When Ca2H2O2ClBr (P3m1) is calculated with PBEsol, the lowest optical-branch frequency at the BZ center (negative for an imaginary mode) is 56.15 1/cm, the relative permittivity εr (electronic contribution, averaged over directions) is 3.175, the mean long-wavelength refractive index is 1.782 and the ne − no is -0.024. When Ti4C5 (I4/m) is calculated with MACE-MPA-0 (machine-learned potential) (remark: without LO-TO splitting), the top zone-centre optical mode is 597 1/cm. When AlGa2P2As (P3m1) ((0001) in-plane biaxial strain of +3.6%, no out-of-plane cell relaxation) is calculated with MS0, the energy relative to the unstrained structure is 28.35 meV per atom and the average in-plane stress (tensile positive) is 6.056 GPa. When ZnSeF (C2) (+0.8% biaxial strain in the (001) plane) is calculated with optB86b-vdW, the theoretical minimum direct energy gap is 1.838 eV. When cubic TaKO3 (+3.6% shear deformation between [001] and [110]) is calculated with PBEsol (remark: doubtful), the lowest optical-branch frequency at the BZ center (negative for an imaginary mode) is 61.48 1/cm. We ran PBEsol on AuNaICl (R3m) and found that its mean atomic volume is 34.2 Å3/atom. When SnAg4Sb (C2/m) is calculated with HSE06, the lowest optical-branch frequency at the BZ center (negative for an imaginary mode) is 34.45 1/cm. We ran HSE06 on AlB2-type VB2 (P6/mmm) (+3% shear strain between [0001] and [1-100]) and found that its electronic density of states near the Fermi level (within about 0.2 eV) is 0.301 states/eV per atom, its Fermi velocity averaged over the Fermi surface is 6.219 10⁵ m/s, its energy relative to the unstrained structure is 5.508 meV per atom and its shearing stress (τ) is 7.668 GPa. We ran optB86b-vdW on Cu2GeTe3 (Imm2) (-0.75% uniaxial strain along [001]) and found that its electronic density of states near the Fermi level (within about 0.2 eV) is 0.182 states/eV per atom. We ran SG4 on BaSrZnTeO6 (Cm) (remark: doubtful: it includes the strain energy of another functional's geometry) and found that its ΔH_mix relative to Sr2ZnTeO6 (C2/m) and Ba2ZnTeO6 (C2/m) is 10.37 meV per atom. We ran HSE06 on In2WAsO8 (Cmmm) and found that its theoretical band-gap energy is 0.00 eV. We ran PBEsol on Lu4Te3SeS3 (C2) and found that its CBM effective mass is 0.30 m_0. We ran r²SCAN on LuHfSbO6 (P312) and found that its unit-cell parameter a is 5.315 angstrom, its c-axis lattice parameter is 4.727 angstrom, its ρ is 8.201 g/cm^3 and its mean distance to the closest neighbouring atom is 2.033 angstrom. We ran r²SCAN on white tin (Sn) and found that its unit-cell parameter a is 5.865 angstrom, its c-axis lattice parameter is 3.205 angstrom, its ρ is 7.150 g/cm^3, its mean distance to the closest neighbouring atom is 3.040 angstrom, its smallest first-neighbour distance of tin is 3.040 angstrom and its maximum first-shell bond length around tin is 3.205 angstrom. Experiment gives it a = 5.832, c = 3.182 Å (tetragonal, powder, 298 K, X-ray diffraction) and a density of 7.31 g/cm³ (β (white), 293 K). We ran MACE-MPA-0 (machine-learned potential) on In3YSb2S6 (Cm) and found that its mean atomic volume is 26.4 Å3/atom. We ran HSE06 on SnNi2Ta (Fm-3m) and found that its electronic density of states near the Fermi level (within about 0.2 eV) is 0.319 states/eV per atom, its Fermi velocity averaged over the Fermi surface is 6.666 10⁵ m/s, its shear modulus (VRH average) is 64.30 GPa, its Young's modulus E in the Hill approximation is 174.2 GPa, its elastic constant C11 is 243.2 GPa and its elastic constant C12 is 178.9 GPa.